With r2SCAN, we obtain for a Ga atom (bonded to 4 O; 3.21 Å from the defect) at interstitial H (charge -1; as H on metal; nearest metals In at 1.8 Å, In at 1.9 Å, Ga at 3.1 Å, Ga at 3.2 Å and Zn at 3.4 Å) in amorphous InGaZnO4 (remark: not checked against measurements; a learned potential made the glass; usually not the lowest form at this charge; includes a lasting rearrangement of the glass; without the cell's charged background, about 0.2 eV higher per unit of positive charge; with the core hole its sign may differ) a ΔE$_B$(Ga 1s, initial state) with respect to the pristine-film Ga average of -0.33 eV and an initial-state gallium 1s core-electron binding energy minus that of the same atom without the defect of 0.11 eV.

With r2SCAN, we obtain for a Ga atom (bonded to 4 O; 3.56 Å from the defect) at an O vacancy holding one H (charge +1; as H on metal; the missing O was bonded to 1 In, 1 Ga and 1 Zn; nearest metals Zn at 1.8 Å, In at 2.2 Å, Ga at 2.7 Å, Zn at 3.3 Å and Zn at 3.7 Å) in amorphous 1:3:2 indium-gallium-zinc oxide (remark: not checked against measurements; a learned potential made the glass; without the cell's charged background, about 0.2 eV higher per unit of positive charge; with the core hole its sign may differ) a ΔE$_B$(Ga 1s, initial state) with respect to the pristine-film Ga average of -0.10 eV and an initial-state gallium 1s core-electron binding energy minus that of the same atom without the defect of 0.02 eV.

Calculations on a Ga atom (bonded to 4 O and 1 H; to 4 O without the defect; 1.87 Å from the defect) at an O vacancy holding two H (charge 0; as two H on metals; the missing O was bonded to 3 Ga; nearest metals Ga at 1.6 Å, Ga at 1.8 Å, Ga at 2.7 Å, Ga at 2.8 Å and Ga at 3.4 Å) in non-crystalline Ga$_2$O$_3$ with r2SCAN (remark: not checked against measurements; a learned potential made the glass; with the core hole its sign may differ) yield a ΔE$_B$(Ga 1s, initial state) with respect to the pristine-film Ga average of 0.59 eV and an initial-state gallium 1s core-electron binding energy minus that of the same atom without the defect of 0.07 eV.